First-principles data

Formula; Case; Method; Remark; Result
amorphous GaZnO_x (Ga/Zn = 1/2); O atom (bonded to 1 Ga and 3 Zn at 1.93 to 2.07 Å), defect-free quenched configuration #7; r2SCAN with semicore states; "such values missed their lab check; a learned potential made the glass"; nuclear quadrupole coupling constant C_Q of ¹⁷O -1.37 MHz
amorphous In-Ga-Zn oxide (In:Ga:Zn = 2:1:1); "O atom (bonded to 2 In, 1 Ga and 1 Zn; 2.80 Å from the defect) at an O vacancy holding one H (charge -1; as H on metal; the missing O was bonded to 3 In and 1 Zn; nearest metals Zn at 1.7 Å, In at 1.9 Å, In at 2.0 Å, In at 2.4 Å and Ga at 3.7 Å)"; LAK on r2SCAN geometries; "such values missed their lab check; a learned potential made the glass; it may ionize in a larger cell; metals trap two of the electrons, and in HSE06 such forms are almost never as stable as charge +1"; nuclear quadrupole coupling constant C_Q of ¹⁷O 1.08 MHz
amorphous GaZnO_x (Ga/Zn = 1/1); O atom (bonded to 1 Ga and 2 Zn at 1.82 to 2.00 Å), defect-free quenched configuration #6; LAK on r2SCAN geometries; "such values missed their lab check; a learned potential made the glass"; nuclear quadrupole coupling constant C_Q of ¹⁷O 5.00 MHz
a-In–Ga–Zn–O with cation ratio In:Ga:Zn = 2:3:1; "O atom (bonded to 1 In and 2 Ga; 3.88 Å from the defect) at an O vacancy with one H 2.6 Å away (charge -1; as H on metal; the missing O was bonded to 3 In; the metals nearest to the vacant site are In at 1.5 Å, In at 2.0 Å, In at 2.3 Å, Ga at 3.1 Å and Zn at 3.2 Å)"; r²SCAN; "such values missed their lab check; a learned potential made the glass; metals trap two of the electrons, and in HSE06 such forms are almost never as stable as charge +1"; "nuclear quadrupole coupling constant C_Q of ¹⁷O -5.58 MHz; quadrupolar asymmetry parameter η_Q 0.84"
amorphous InZnO_x (In/Zn = 1/2); O atom (bonded to 2 In and 2 Zn at 1.94 to 2.14 Å), defect-free quenched configuration #3; r2SCAN with semicore states; "such values missed their lab check; a learned potential made the glass"; nuclear quadrupole coupling constant C_Q of ¹⁷O 2.17 MHz
amorphous InZnO_x (In/Zn = 1/3); "O atom (bonded to 1 In and 3 Zn; 3.28 Å from the defect) at an O vacancy (charge +2; the missing O was bonded to 1 In and 3 Zn; nearest metals Zn at 2.2 Å, Zn at 2.2 Å, In at 2.6 Å, Zn at 2.6 Å and Zn at 3.5 Å)"; HSE06 on r2SCAN geometries; "such values missed their lab check; a learned potential made the glass"; nuclear quadrupole coupling constant C_Q of ¹⁷O 2.66 MHz
amorphous InZnO_x (In/Zn = 1/1); "O atom (neighbours In at 2.07 Å (which has 5 O), In at 2.21 Å (6 O), In at 2.26 Å (6 O), In at 2.51 Å (5 O); 2.67 Å from the defect) at an O vacancy (charge 0; the missing O was bonded to 4 In; nearest metals In at 1.4 Å, In at 2.0 Å, In at 2.4 Å, In at 2.5 Å and Zn at 3.3 Å)"; LAK on r2SCAN geometries; "such values missed their lab check; a learned potential made the glass"; "nuclear quadrupole coupling constant C_Q of ¹⁷O -2.46 MHz; quadrupolar asymmetry parameter η_Q 0.44"
amorphous Ga-Zn oxide (Ga:Zn = 2:1); O atom (bonded to 3 Ga at 1.86 to 1.91 Å), defect-free, quenched sample 4; r2SCAN with semicore states; "such values missed their lab check; a learned potential made the glass"; nuclear quadrupole coupling constant C_Q of ¹⁷O 3.96 MHz